r²SCAN ΔSCF on r²SCAN+rVV10 geometries predicts that a C atom (in C2H5Zn; bonded to 3 H and C) of the adsorbed product of the step O-H* + ZnEt2 → O-ZnEt* + C2H6 on TiN(111) with a complete O monolayer at the would-be N positions and 1/3 ML of H bound to O (1.08 nm⁻² coverage) (remark: not checked against measurements; an idealized termination; the product may have lower forms) has an initial-state part of the C 1s shift (relative to C bonded to 3 H and C in gaseous ZnEt2, after adding the adsorbate-free surface's work function) of 0.01 eV.